Simulation summary

| formula | space group | case | functional | result |
|---|---|---|---|---|
| α-quartz SiO2 | P3221 | Al on Si's site next to S on O's site, charge 0, C1 symmetry, atom: the defect's Al, with 3 O and 1 S as neighbours | PBEsol at r2SCAN's lattice | single-atom (Einstein) wavenumber (stiffest axis, with all other atoms held) 621 cm-1 |
| m-hafnium oxide | - | interstitial N complexed with a Si substitutional on Hf, charge +2, C1 symmetry, atom: the defect's N, with 2 O and 1 Si as neighbours | DFT-r2SCAN | single-atom (Einstein) wavenumber (stiffest axis, with all other atoms held) 1113 cm-1; single-atom (Einstein) wavenumber (middle axis, with all other atoms held) 961 cm-1; single-atom (Einstein) wavenumber (softest axis, with all other atoms held) 334 cm-1 |
| silicon | - | interstitial Si complexed with a substitutional Au dopant, charge -1, C3v symmetry, atom: the defect's Si, with 1 Au and 9 Si as neighbours | DFT-r2SCAN | single-atom (Einstein) wavenumber (stiffest axis, with all other atoms held) 387 cm-1; single-atom (Einstein) wavenumber (middle axis, with all other atoms held) 251 cm-1; single-atom (Einstein) wavenumber (softest axis, with all other atoms held) 251 cm-1; single-atom (Einstein) wavenumber (stiffest axis, with all other atoms held, 64-site cell, one k-point) 383 cm-1 |
| 4H-silicon carbide | - | interstitial O complexed with an O substitutional on C, 4H polytype, charge +2, Cs symmetry, atom: the defect's O nearest to Si, with 3 Si and 1 O as neighbours | DFT-r2SCAN | single-atom (Einstein) wavenumber (stiffest axis, with all other atoms held) 611 cm-1; single-atom (Einstein) wavenumber (middle axis, with all other atoms held) 570 cm-1; single-atom (Einstein) wavenumber (softest axis, with all other atoms held) 378 cm-1 |